Simulation summary

* Bi3Rh4Nb4Sb in P-43m: DFT-HSE06 near-Fermi-level density of states (DOS, window half-width ≈ 0.4 eV) 0.450 states/eV per atom, spin polarization ratio near the Fermi energy 65.85 %, maximum site-projected spin moment 1.672 Bohr magnetons, NbRhSb–NbRhBi mixing energy (F-43m endmembers as reference) -19.23 meV atom⁻¹
* Ni4PdCu3 in R-3m: r2SCAN+rVV10 near-Fermi-level density of states (DOS, window half-width ≈ 0.4 eV) 0.878 states/eV per atom, spin polarization ratio near the Fermi energy -60.81 %, maximum site-projected spin moment 0.667 Bohr magnetons